Simulation summary

r²SCAN on HSE06 geometries gives a native P interstitial in cubic GaP (charge 0, spin 1/2, about Cs symmetry, nucleus: P with 1 P at 2.10 Å and 1 Ga at 2.24 Å, part of the defect and with the most spin) a N↑ − N↓ in the atom's Voronoi cell of 0.535 electrons. B2GP-PLYP-D3(BJ)//ωB97X-D3(BJ) gives the gas-phase dissociative ionization e⁻ + GeH2(NCMe) → GeH2⁺ (as loosely held pieces) + MeCN + 2 e⁻ (NCMe: acetonitrile) (remark: not checked against measurements) a 0 K thermochemical limit for the reaction of 9.45 eV. r²SCAN ΔSCF gives the Al–vacancy pair in C (Fd-3m, #227) (charge -3, atom: C with 3 C at 1.51 to 1.52 Å and 1 Al at 2.00 Å, 2.0 Å from the defect) (remark: such values missed their lab check) a C 1s binding energy shift with respect to the pristine bulk of -4.84 eV, an initial-state contribution to the C 1s core-level shift relative to the perfect crystal of -4.89 eV and a final-state term of the C 1s CLS (referenced to the defect-free bulk) of 0.05 eV. r²SCAN+rVV10//rev-vdW-DF2 predicts that the surface reaction CH<sub>2</sub>C(O)CHC(O)O_ads → CH<sub>2</sub>C(CH)O_ads + CO<sub>2</sub>_ads over Cu(111) (remark: the same calculation in rev-vdW-DF2 missed its lab check) has a barrier height from the adsorbed reactant to the transition state of 1.25 eV. r²SCAN+rVV10 gives Al-doped antipolar orthorhombic Pbca ZrO<sub>2</sub> with 6.25% Al on the cation sites and 1.56% charge-compensating O vacancies on the O sites (clamped to the polar phase's (001) plane at -1% biaxial strain, in its own lowest orientation, one quasi-random Zr30Al2O63 cell) an effective coordination number of Al of 4.8, an average bond length l<sub>av</sub> of Al of 1.898 angstrom, an effective coordination number of Zr of 6.7, an average bond length l<sub>av</sub> of Zr of 2.140 angstrom, an effective coordination number of O of 3.3 and an average bond length l<sub>av</sub> of O of 2.119 angstrom. BEEF-vdW + harmonic transition-state theory on rescaled rev-vdW-DF2 geometries and vibrations gives B out-diffusion at Al-terminated RuAl(100) (1.4 B atoms/nm², from its most stable site up to 2.15 Å deep to that on the surface) (remark: not checked against measurements; metastable, as a structure with a displaced host atom lies lower) a lg(k/s⁻¹) at 200 °C of 2.8, a lg(k/s⁻¹) at 300 °C of 4.6 and a lg(k/s⁻¹) at 400 °C of 5.8. r2SCAN gives polar orthorhombic (Pca21) ZrO<sub>2</sub> with Si on 3.12% of the cation sites (stress-free, one quasi-random Zr31SiO64 cell, uniform polarization reversal through the tetragonal structure) (remark: the same calculation in r2SCAN+rVV10 missed its lab check; real films switch at far lower fields) an intrinsic coercive field from the maximum slope of the switching path, forward of 5.8 MV/cm and an intrinsic coercive field for backward switching, from the steepest slope of the energy path of 5.8 MV/cm. r²SCAN on r²SCAN+rVV10 geometries gives a surface N atom (bonded to 5 Ti, and to Si of the adsorbate; 0.3 Å above the adsorbate-free surface's top heavy atom) beside the adsorbed product of the step SiMe3(NMe2) → SiMe3* + NMe2* on bare TiN(100) (coverage 0.86 per nm²) (remark: the product may have lower forms) a Bader charge on N in the ground state of -2.09 e and a Bader charge on core-ionised N, counting the hole's positive charge of -1.67 e. HSE06 on r²SCAN+rVV10 geometries gives AlN:La (16.7 cat%), layered hexagonal structure with the layers fixed flat (clamped to the wurtzite phase's (0001) plane at +1% biaxial strain, one quasi-random Al40La8N48 cell) (remark: this method missed its lab check) a calculated band gap E<sub>g</sub> (counting any defect levels) of 3.2 eV. B3LYP-D4/C-PCM with 12 explicit outer waters predicts that [Ge(HO<sub>2</sub>)(OH)<sub>3</sub>(H<sub>2</sub>O)] dissolved in water (trigonal bipyramidal, singlet, ligand bound by 1 O, protonated at O; ligand, in any protonation state: peroxide) has an average Ge–O(ligand) bond length of 1.878 angstrom, an average Ge–OH bond length of 1.797 angstrom, a mean bond length ⟨Ge–O<sub>w</sub>⟩ of 2.082 angstrom, a number of H-bonds donated by the solute to the outer waters of 5 and a number of hydrogen bonds accepted from outer-sphere water molecules of 5. HSE06 predicts that an adatom of C on free-standing monolayer InSe has a favored charge state with the Fermi energy at the gap centre of 0.00 e, a highest thermodynamically stable charge state of 1 e and a q<sub>min</sub> (stable charge states) of -1 e. rev-vdW-DF2//r²SCAN+rVV10 gives the reaction O-H* + Ru(EtCp)2 → O-Ru(EtCp)* + EtCpH (Ru(EtCp)2 = bis(ethylcyclopentadienyl)ruthenium) at a full inhibitor layer of pivalic acid (bound by tBuCOOH + OH* → C5H9O2* + H2O; 0.7 per nm²) on SiOCH model surface of methylated a-SiO<sub>2</sub> (2.8 Si-CH<sub>3</sub>/nm², 1.4 OH/nm²) (1.45 nm² cell) (remark: not checked against measurements; one patch of a glass that a learned potential made; the slab may have a lower form) a transition-state energy relative to the separated reactants of 1.80 eV, a surface reaction barrier starting from the adsorbed state of 2.49 eV, a transition-state destabilization by the inhibitor (positive if raised), inhibited minus uninhibited surface at their respective best sites of 0.60 eV, a reaction energy to the adsorbed products, relative to the separated reactants of 0.99 eV and an overall reaction energy, separated reactants to separated products of 2.37 eV. DD-RSH-CAM predicts that interstitial Mo in alpha-quartz GeO2 (P3121) has a minimum Mo–O interatomic distance in charge state +6 of 1.70 angstrom, a minimum Mo–O interatomic distance in charge state +5 of 1.77 angstrom, a minimum Mo–O interatomic distance in charge state +4 of 1.82 angstrom, a minimum Mo–O interatomic distance in charge state +3 of 1.73 angstrom, a minimum Mo–O interatomic distance in charge state +1 of 1.64 angstrom and a minimum Mo–O interatomic distance in charge state 0 of 1.93 angstrom. rev-vdW-DF2//r²SCAN+rVV10 gives the ligand transfer F* + SnCl4 → Cl* + SnFCl3, which hands Cl to a top Ga atom (originally bonded to 3 F and 2 O) on fluorinated (010)-oriented beta-phase Ga<sub>2</sub>O<sub>3</sub>, fluorine areal density 11.6×10¹⁴ cm⁻² (1.37 nm² cell) (remark: not checked against measurements; the surface is metastable, as it has a lower form) a pre-reaction adsorption energy, negative for a bound state of -1.07 eV, an overall reaction energy, separated reactants to separated products of -0.05 eV, an energy change from the separated reactants to the products as adsorbed, desorption not included of -1.11 eV and an E<sub>des</sub>(product) of 1.06 eV. transition-state theory on r²SCAN+rVV10 predicts that the reaction RuO4 → RuO4* (in which the surface's Si-N bond parts) at a full inhibitor layer of butyltrihydroxysilane (bound by Si(nBu)(OH)3 + NH2* → SiC4H11O3* + NH3; 3.4 per nm²) on a-Si<sub>3</sub>N<sub>4</sub> with 4.3 NH<sub>2</sub>/nm² and 4.3 NH/nm² (1.16 nm² cell, gas at 10 Pa) (remark: not checked against measurements; a structure isn't fully relaxed; from a constrained structure, not a true saddle; its edge-sharing tetrahedra may be unusually reactive; its electronic state is in doubt; one patch of a glass that a learned potential made; the final products' energy is unknown; the slab has a lower form; with estimated vibrations) has a log₁₀ of the net reaction rate per surface site (s⁻¹) at 150 °C, side reactions ignored of -29.9, a log₁₀ of the net reaction rate per surface site (s⁻¹) at 250 °C, side reactions ignored of -23.9 and a log₁₀ of the net reaction rate per surface site (s⁻¹) at 350 °C, side reactions ignored of -19.8. r²SCAN+rVV10 gives the reaction Zr(NMe2)4 → C8H23N4Zr* + H* (by C-H scission; Zr(NMe2)4 = tetrakis(dimethylamido)zirconium) at a full inhibitor layer of (dimethylamino)trimethylsilane (bound by SiMe3(NMe2) → SiC5H14N* + ½ H2; 2.0 per nm²), less one molecule per cell, on bare W(110) surface (1.48 nm² cell) (remark: not checked against measurements; other bonds change too) a transition-state energy relative to the separated reactants of -1.83 eV, a surface reaction barrier starting from the adsorbed state of 0.50 eV, a transition-state destabilization by the inhibitor (positive if raised), inhibited minus uninhibited surface at their respective best sites of 1.95 eV and a reaction energy to the adsorbed products, relative to the separated reactants of -3.17 eV. r2SCAN predicts that wurtzite AlN containing 16.7 at.% scandium relative to total cations ((0001) film at 0% biaxial strain, one quasi-random Al40Sc8N48 cell, single domain) (remark: not checked against measurements) has an effective thin-film piezoelectric coefficient d<sub>33</sub>,f (substrate-clamped, along the surface normal) of 6.72 pm/V. harmonic transition-state theory on r²SCAN+rVV10//rev-vdW-DF2 predicts that the reaction of adsorbed cyclo[C(CH<sub>2</sub>CH<sub>2</sub>)CHCHCHCHCH] with adsorbed O to adsorbed cyclo[C(CHCH<sub>2</sub>)CHCHCHCHCH] and OH on Ru(10-15) (remark: the same calculation in rev-vdW-DF2 missed its lab check on barriers; a lower path, on which other bonds change too, may exist) has a base-10 logarithm of the per-site forward rate constant in s⁻¹ at 200 °C and unit coverages of -1.6, a base-10 logarithm of the per-site forward rate constant in s⁻¹ at 300 °C and unit coverages of 0.9, a base-10 logarithm of the per-site forward rate constant in s⁻¹ at 400 °C and unit coverages of 2.7 and a base-10 logarithm of the per-site reverse rate constant in s⁻¹ at 300 °C and unit coverages of -3.2. ωB97M-V/C-PCM//B3LYP-D4 predicts that the aqueous cleavage of the Si-Si bond of Si(NH2)3-SiH3 (a cluster model of silicon-rich nitride) by HF (3 further explicit waters, etchant at 1 mol/L, associative path) (remark: this method missed its lab check; the change with temperature is unreliable; probably overstates the barrier, as another protonated group would leave first) has a log10(k<sub>Eyring</sub>/s⁻¹) per bond at 80 °C with 1 mol/L etchant of 3.1. r2SCAN gives a Ga dangling bond (backed by three As) with added H near the interface of HfO2 on GaAs(110) (0.9 Å into the GaAs from interface 2, the lower (110) face of GaAs against HfO2) (remark: one site in one model; a lower structure may be missing; not checked against measurements) an energy change upon passivation, with atoms supplied by or released as H<sub>2</sub> molecules and the Fermi energy at the center of the GaAs bandgap (negative when exothermic) of -0.38 eV. PBEsol predicts that polar orthorhombic (Pca21) ZrO2 with Gd on 6.25% of the cation sites and compensating vacancies on 1.56% of the O sites ((111) film at +2% biaxial strain, one quasi-random Zr30Gd2O63 cell) (remark: not checked against measurements) has an a-axis lattice constant of 5.301 angstrom, a lattice constant b of 5.117 angstrom and a c of 5.148 angstrom. r²SCAN-D4//PBE0-D3(BJ) predicts that the gas-phase reaction TiMe4 + H2O → TiMe3(OH) + CH4 (remark: not checked against measurements; the barrier from the reactants' complex may be much higher) has a ΔH^‡ at 298 K for one step, referenced to isolated reactants of -1.9 kJ mol⁻¹. r2SCAN gives a Ga atom (bonded to 4 O; 3.24 Å from the defect) at interstitial H (charge -1; as a hydroxyl; nearest metals In at 2.7 Å, In at 2.8 Å, Ga at 3.2 Å, In at 3.5 Å and Zn at 3.5 Å) in a-InGaZnO<sub>4</sub> obtained at a quenching rate of 270 K ps⁻¹ (remark: such values missed their lab check; a learned potential made the glass; it may ionize in a larger cell; metals trap two of the electrons, and in HSE06 such forms are almost never as stable as charge +1) a ⁷¹Ga quadrupolar coupling constant C_Q of 7.9 MHz and a η (EFG) of 0.41. HSE06 (partly with r²SCAN force constants) + T-matrix and Boltzmann transport gives P on N's site in wurtzite InN (P63mc) (neutral, 1e20 defects/cm³, 300 K, relaxation-time approximation) (remark: the same calculation in r2SCAN missed its lab check) a ν at 50% cumulative κ<sub>L</sub> of 1.9 THz and a phonon mean-free-path threshold below which 50% of heat conduction occurs of 240 nm.